With r²SCAN, we obtain for an O atom (bonded to 1 In, 1 Ga and 1 Zn; 3.88 Å from the defect) at an O vacancy holding one H (charge -1; as H on metal; the missing O was bonded to 2 In and 1 Zn; nearest metals In at 1.8 Å, In at 1.8 Å, Zn at 2.0 Å, Ga at 3.0 Å and Ga at 3.4 Å) in amorphous InGaZnO4 (cooled at 3 K/ps) (remark: such values missed their lab check; a learned potential made the glass; metals trap two of the electrons, and in HSE06 such forms are almost never as stable as charge +1) a ¹⁷O quadrupolar coupling constant C_Q of 3.96 MHz and a quadrupole asymmetry parameter η of 0.43.